Computed values

palladium(II) hexafluoropalladate(IV) in R-3c by BLYP -> lowest optical phonon at the zone centre (negative if imaginary) 132.7 cm⁻¹
PbMgSSe in R3m by PBEsol -> lowest optical phonon at the zone centre (negative if imaginary) 73.61 cm⁻¹